Computed values

According to PBE, rhombohedral WTi2V2C5 [#160] (biaxial ε∥ = +2.4%, (0001) plane) has a strain normal to the (0001) plane of -1.497 %. According to PBE, rhombohedral In2Al2P3As [#160] (biaxial ε∥ = -1.2%, (0001) plane) has a strain normal to the (0001) plane of 0.647 %. At the LDA level, Al5InSb6 [P31m] (+1% biaxial strain in the (0001) plane) shows a strain normal to the (0001) plane of -0.491 %. According to PBE+D3(BJ), trigonal Zr2S3Te [#156] (biaxial ε∥ = -3%, (0001) plane) has a strain normal to the (0001) plane of 1.359 %. According to PBE, rhombohedral Nb3N2 [#166] (biaxial ε∥ = +3%, (0001) plane) has a strain normal to the (0001) plane of -2.695 %. According to PBEsol, trigonal Cu3Se2Te [#156] (biaxial ε∥ = +1%, (0001) plane) (remark: doubtful) has a strain normal to the (0001) plane of -0.601 %. According to rev-vdW-DF2, trigonal Mo4STe7 [#156] (biaxial ε∥ = -2.4%, (0001) plane) has a strain normal to the (0001) plane of 1.341 %. At the PBEsol level, anti-CdI2-type tantalum hemicarbide (biaxial ε∥ = -0.5%, (0001) plane) shows a strain normal to the (0001) plane of 0.293 %. At the PBE level, hcp cobalt [#194] (biaxial ε∥ = -1.5%, (0001) plane) shows a strain normal to the (0001) plane of 0.849 %. At the PBEsol level, trigonal Pb3Se2Te [#164] (biaxial ε∥ = +0.75%, (0001) plane) shows a strain normal to the (0001) plane of -0.818 %. At the PBE level, hexagonal TiCoGe [#189] (biaxial ε∥ = +0.75%, (0001) plane) shows a strain normal to the (0001) plane of -0.884 %. At the PBE+D3(BJ) level, rhombohedral FePSe3 [#148] (biaxial ε∥ = -2.4%, (0001) plane) (remark: doubtful) shows a strain normal to the (0001) plane of 4.259 %. At the PBEsol level, rhombohedral ScInN2 [#166] (biaxial ε∥ = -1.2%, (0001) plane) shows a strain normal to the (0001) plane of 0.684 %. At the PBE+D3(BJ) level, Bi2TeSe [P3m1] (+2.25% biaxial strain in the (0001) plane) shows a strain normal to the (0001) plane of -2.551 %. According to PBEsol, rhombohedral LaCo3B4O12 [#155] (biaxial ε∥ = +2%, (0001) plane) has a strain normal to the (0001) plane of -2.259 %. At the PBE+D3(BJ) level, trigonal TiSn2S4Se2 [#164] (biaxial ε∥ = -1.6%, (0001) plane) shows a strain normal to the (0001) plane of 1.110 %. At the PBE level, trigonal SnSiGe2 [#156] (biaxial ε∥ = -2%, (0001) plane) shows a strain normal to the (0001) plane of 0.806 %. At the PBE+D3(BJ) level, trigonal WMoS2Se2 [#156] (biaxial ε∥ = -1.2%, (0001) plane) shows a strain normal to the (0001) plane of 0.424 %. At the PBEsol level, trigonal HfZr3Nb2N6 [#156] (biaxial ε∥ = -1%, (0001) plane) shows a strain normal to the (0001) plane of 0.887 %. According to PBEsol, rhombohedral HfZrSe4 [#166] (biaxial ε∥ = +3%, (0001) plane) has a strain normal to the (0001) plane of -1.526 %. At the PBE level, In2S3 [R-3c] (+2.4% biaxial strain in the (0001) plane) shows a strain normal to the (0001) plane of -2.055 %. At the LDA level, rhombohedral VW2N3 [#155] (biaxial ε∥ = +2.4%, (0001) plane) shows a strain normal to the (0001) plane of -1.281 %. At the PBE+D3(BJ) level, portlandite (CaH2O2) (biaxial ε∥ = +3%, (0001) plane) shows a strain normal to the (0001) plane of -1.645 %. According to PBE+D3(BJ), trigonal W2S3Se [#156] (biaxial ε∥ = -1%, (0001) plane) has a strain normal to the (0001) plane of 0.346 %.